{"formula": "[Y(C6H4O7)(H2O)5]- (solvent: water)", "case": "dodecahedral, singlet, ligand bound by 1 alcohol O and 2 carboxyl O; ligand, in any protonation state: citrate", "xc": "B3LYP-D4/C-PCM with no outer waters", "O-H bond length of the most positive H [Å]": 0.970, "zero-point energy [kJ/mol]": 590.9, "coordination number of Y": 8}
{"formula": "aqueous [Ir(C3H4N2)(H2O)5]³⁺", "case": "octahedral, singlet, ligand bound by 1 ring N, protonated at ring N; ligand, in any protonation state: imidazole", "xc": "B3LYP-D4/C-PCM with no outer waters", "O-H bond length of the most positive H [Å]": 0.975, "zero-point energy [kJ/mol]": 539.5, "coordination number of Ir": 6}